DFT results

Crystal	Case	Functional	Remark	Result
gaseous CoCp(CO)(NH3)	name: ammine(carbonyl)(cyclopentadienyl)cobalt	binary-encounter-Bethe (BEB) theory on Hartree-Fock orbitals with an ωB97M-V threshold	not checked against measurements; Hartree-Fock's electronic state may differ from DFT's; a ground state's spin is unsure	ionization rate constant K_iz for Maxwellian electrons at T_e = 2 eV 1.3e-15 m³/s; ionization rate constant K_iz for Maxwellian electrons at T_e = 3 eV 6.3e-15 m³/s; ionization rate constant K_iz for Maxwellian electrons at T_e = 5 eV 3e-14 m³/s; ionization rate constant K_iz for Maxwellian electrons at T_e = 10 eV 1.4e-13 m³/s
gaseous P(iPr)Cl	name: chloro(isopropyl)phosphorus	ωB97M-V//ωB97X-D3(BJ)	not checked against measurements	electron affinity (adiabatic) 1.27 eV
rearranged form of bare β-Si3N4(0001), after replacing 2 N by 3 O at 1.3 places per nm²	1.50 nm² slab cell	HSE06//r2SCAN+rVV10	a rebuilt layer, which a real surface needn't reach	highest occupied state of the slab's upper half relative to the vacuum level -7.16 eV; lowest unoccupied eigenvalue of the upper half of the slab, aligned to the vacuum level -2.99 eV
one F atom replacing one O atom in amorphous In-Ga-Zn oxide (In:Ga:Zn atomic ratio 1:4:1)	3-fold O site, pre-defect distances 1.87/2.10 Å to Ga and 2.18 Å to In	HSE06 (relaxed in HSE06)	a learned potential made the glass; not checked against measurements; one site in one model	reaction energy for filling the oxygen vacancy with ½F2 (charge state 0 → +1, Fermi level at the CBM, negative if favorable) -5.01 eV; reaction energy for filling the oxygen vacancy with ½F2 (charge state +2 → +1, Fermi level at the CBM, negative if favorable) -4.52 eV